With PBEsol on HSE06 geometries, we obtain for W on Hf's site next to Y on Hf's site in HfZrO4 (Pc) (polar orthorhombic phase, Hf and Zr in alternate (001) planes, charge 0, spin 1/2, about C1 symmetry, nucleus: Y with 7 O at 2.15 to 2.36 Å, part of the defect, 3.8 Å from the atom with the most spin) (remark: hardly checked against measurements for such a metal; the isotropic part lacks core polarization) an isotropic ⁸⁹Y hyperfine coupling a of -0.18 MHz and an axial ⁸⁹Y hyperfine coupling b (A∥ = a + 2b) of -0.07 MHz.

Calculations on a complex of an yttrium atom occupying a lanthanum lattice site and an yttrium atom occupying a lanthanum lattice site (YLa–YLa) in hexagonal La2O3 (P-3m1, #164) (charge +1, spin 1/2, about Cs symmetry, nucleus: Y with 7 O at 2.22 to 2.89 Å, part of the defect, 2.56 Å from the atom with the most spin, mean of 2 alike) with DD-PBE0 on HSE06 geometries (remark: the isotropic part lacks core polarization) yield an isotropic ⁸⁹Y hyperfine coupling a of 9.07 MHz and an axial ⁸⁹Y hyperfine coupling b (A∥ = a + 2b) of 0.34 MHz.

With DD-PBE0 on HSE06 geometries, we obtain for a copper atom occupying an yttrium lattice site (CuY) in cubic Y2O3 (Ia-3, #206) (charge -1, spin 1/2, on the Y site with 6 O at a mean 2.28 Å, about C1 symmetry, nucleus: Y with 6 O at 2.24 to 2.32 Å, 3.29 Å from the atom with the most spin) (remark: hardly checked against measurements for such a metal; the isotropic part lacks core polarization) an isotropic ⁸⁹Y hyperfine coupling a of 1.14 MHz and an axial ⁸⁹Y hyperfine coupling b (A∥ = a + 2b) of -0.12 MHz.